Compound; Space group; System; Functional; Remark; Result
wurtzite ZnO; P63mc; N on O's site next to S on O's site; HSE06; "N_O–S_O can rearrange into a lower defect; the host may rearrange around N_O(+3)"; binding energy Eb (N(O)^••• + S(O)^× → (N(O)-S(O))^•••, positive = bound) 0.71 eV
CoPd3Cu2; P4/mmm; (103) slab, top layer CoPd3Cu2, then CoPd3Cu2; r²SCAN; -; E_vac − EF 4.84 eV
TiNbSbO6; P-1; (001) slab, top layer half a plane of Sb, then 2 O, from the bulk band edges; HSE06; -; ionization potential 6.42 eV
Y4C3; I-43d; (100) slab, top layer half a plane of C, then 2 Y; r²SCAN; -; change in distance of the outermost C atoms from the slab midplane on relaxation -1.66 Å
monoclinic hafnium oxide; -; Li at an interstitial site; HSE06; some electrons of Li_i(-1) may be the host's own; "(1+/1-) CTL above the VBM 5.42 eV; (1+/1-) CTL below the CBM 0.27 eV"
Fe7Pt; Im-3m; (211) slab, top layer half a plane of Fe, then Fe3Pt; r²SCAN; -; change in distance of the outermost Fe atoms from the slab midplane on relaxation -0.16 Å
CoNi3Si4; P21/m; dilute B substitutional on Si; r²SCAN; with a chemical potential of -0.31 eV for the replaced atom; heat of solution ΔH_sol from the pure element 1.02 eV
MgCd3O4; Pmmm; H at an interstitial site; DD-RSH-CAM; -; "(1+/0) CTL above the VBM 2.08 eV; (1+/0) CTL below the CBM 0.00 eV"